compound	system	method	remark	result
Pca2_1 ZrO2 (001) slab in vacuum (6 cation layers)	polar axis c, 1×2 cell, with 2 × (OH⁻ added on the positive face and H⁺ added on the negative face), doped with 1 Y for Zr and 1 interstitial H per 53 Å² cell, dopants in the outermost cation layer at the polarization's negative face	r2SCAN+rVV10	not checked against measurements	solution energy, taking up bixbyite Y2O3 and H2O and giving off monoclinic ZrO2 -1.571 eV per Y
Pca2_1 Hf0.5Zr0.5O2 (111) slab in vacuum (6 cation layers)	polar axis c, Hf and Zr in alternate planes, 1×2 cell, with 2 × (OH⁻ added on the positive face and H⁺ added on the negative face), doped with 2 Y for Hf and 1 O vacancy per 91 Å² cell, dopants in the outermost cation layer at the polarization's positive face	r2SCAN+rVV10	not checked against measurements; includes a lasting rearrangement of the host	E_sol vs. Y2O3 (bixbyite, consumed) and HfO2 (monoclinic, released) -1.070 eV per Y